Simulation summary

Compound	Symmetry	System	Theory	Remark	Result
PdNiGe	P-62m, No. 189	(10-10) slab, 21.5 Å thick layer	HSE12s	-	density of states N(E) averaged over approximately EF ± 0.2 eV 0.225 states/eV per atom
Hf6CrSnPb	P-6, No. 174	-	rSCAN	doubtful: it includes the strain energy of another functional's geometry	enthalpy of formation -0.1 eV atom⁻¹
Ti2Co3Al3	P4mm, No. 99	-	r²SCAN+SOC	-	density of states N(E) averaged over approximately EF ± 0.4 eV 0.577 states/eV per atom
CrAsSe	P213, No. 198	-	DFT-r2SCAN	-	minimum optical phonon frequency ω_min at the Γ point (imaginary modes negative) 103.9 cm⁻¹
CaY2Cu	P4/mmm	Zn substituting for Cu, 1 in 8	DFT-HSE06	-	density of states N(E) averaged over approximately EF ± 0.4 eV 0.766 states/eV per atom
In6Ga2PtO8	Fm-3m, No. 225	-	DFT-PBEsol	-	shear modulus (VRH average) 54.89 GPa; Hill-averaged Young's modulus 145.4 GPa; elastic constant C11 249.5 GPa; elastic constant C12 82.40 GPa; elastic constant C44 41.18 GPa; VRH Poisson's ratio 0.325
PtGeTe	P213, No. 198	(0 0 1) slab, 9.4 Å thick layer	DFT-HSE06	-	calculated direct band gap 0.447 eV
wurtzite InAs	P63mc, No. 186	Pd_In defect, 12.5% Pd doping	DFT-r2SCAN	-	calculated energy gap between occupied and unoccupied states 0.000 eV
Ru3Ge7	Im-3m	-	BEEF-vdW	-	density of states N(E) averaged over approximately EF ± 0.4 eV 0.452 states/eV per atom
Zr3Pt3Zn2Ga	Amm2	-	DFT-r2SCAN	-	V/N 17 Å³/atom
Ge4C	-	(11-20) film, about 7 Å thick ({110} on the underlying cubic axes), with Si for the outermost Ge	DFT-HSE06	-	work function φ 5.0 eV
Ti3Mo2	R-3m, No. 166	(0001) slab, 9.1 Å thick layer	r²SCAN+SOC	-	surface energy per unit area 2.5 J/m2